First-principles data

At the HISS level, MgZrCo2Ni2 (P-4m2) (2 + 2 superlattice) (remark: doubtful: the cells may be in different spin or electronic states, so their differences needn't come from the stated change) shows a net spin moment of 0.4 μB/atom. At the DFT (r2SCAN) level, Fe2CoGa (F-43m) (remark: doubtful: two programs disagree under PBEsol) shows a reflectivity at 589 nm of 60.64 %, a n at 589 nm of 3.011 and a k (589 nm) of 3.810. According to MACE-MPA-0 (machine-learned potential), La2ZrTiGe2 (P-4m2) has an elastic constant C44 of 22.72 GPa, a frequency of the highest optical mode at Γ in the computed cell of 185.8 cm^-1, a νH of 0.286, a polycrystalline P-wave velocity of 3.829 km s⁻¹, a transverse sound velocity vt of the polycrystalline aggregate of 2.098 km s⁻¹ and an elastic Debye temperature θD of 240.5 K. According to DFT-PBEsol, Ga4Se4TeS (Imm2) (superlattice with a 1 + 1 repeat) has an effective mass of electrons of 0.41 mₑ. At the LAK level, Y2AuMg (Fm-3m) shows a density of states N(E) averaged over approximately EF ± 0.4 eV of 0.681 states/eV per atom. According to DFT (r2SCAN), Au2NiRhO4 (R-3m) (superlattice with a 2 + 2 repeat) has an atomic volume of 12 A^3/atom. At the r²SCAN+rVV10 level, a sheet of GeSb2Se4 (two layers, parallel, Se over a deeper Se) shows a lattice constant a of 3.976 Å, an average nearest-neighbor distance of 2.765 Å, a thickness excluding van der Waals radii of 23.74 Å and an interlayer separation d (center to center) of 13.30 Å. According to hybrid DFT (HSE06), Sc4Mn4Si3Ge (Pm) (remark: doubtful: it includes the strain energy of another functional's geometry) has a ΔEf of -0.6 eV per atom. According to DFT (r2SCAN), IrGe (P63/mmc) has a volumetric mass density of 13.57 g/cm^3, an average nearest-neighbor distance of 2.535 Å, a lattice constant a of 3.689 Å, a length of lattice vector c of 5.499 Å and a mean Ge–neighbor distance (6 nearest neighbors) of 2.535 Å. According to DFT (r2SCAN), Ta5Nb5Mn2 (Pmma) (superlattice with a 2 + 2 repeat) has a mean Ta–neighbor distance (14 nearest neighbors) of 2.987 Å. At the DFT (r2SCAN) level, Mo2B3 (Cmcm) shows an atomic volume of 9 A^3/atom. According to revTPSS, YS2 (yttrium disulfide) (Immm) has an atomic volume of 22 A^3/atom.